First-principles data

ScAl2CON (R-3m, no. 166) by r²SCAN → r2SCAN phonon thermal conductivity in the a direction at 300 K from Boltzmann transport theory 32.50 W/(m·K), r2SCAN lattice thermal conductivity κL in the b direction at 300 K from the phonon Boltzmann equation 32.50 W/(m·K), c-axis phonon thermal conductivity κph at T = 300 K (Boltzmann transport equation, r²SCAN meta-GGA) 21.25 W/(m·K), r2SCAN BTE mean free path Λ50 at 50% thermal conductivity accumulation at 300 K 96.1 nm, lattice contribution to the thermal conductivity at 300 K (directional average, single isotope per element, r2SCAN + BTE) 28.77 W/(m·K), four-phonon scattering fraction for heat-carrying modes at 300 K from the Boltzmann transport equation with r2SCAN 4.0 %